Simulation summary

| compound | space group | case | functional | remark | indium-115 isotropic HFC constant [MHz] | axial component of the ¹¹⁵In hyperfine tensor, (A∥ − a_iso)/2 [MHz] |
|---|---|---|---|---|---|---|
| bixbyite In2O3 | - | aluminum dopant on an indium site paired with an aluminum dopant on an indium site, charge +1, spin 1/2, on the In site with 6 O at a mean 2.18 Å and the In site with 6 O at a mean 2.19 Å, about C1 symmetry, nucleus: In with 6 O at 2.17 to 2.22 Å, 3.88 Å from the atom with the most spin | HSE06 | the isotropic part lacks core polarization | -49.1 | 1.93 |
| zinc blende InP | F-43m | oxygen dopant on a phosphorus site paired with a hydrogen interstitial defect, charge +1, spin 1/2, about C3v symmetry, nucleus: In with 1 H at 2.42 Å and 3 P at 2.54 Å, 2.42 Å from the atom with the most spin | DD-PBE0 on HSE06 geometries | this charge is never the stable one; the isotropic part lacks core polarization | 1047 | 120 |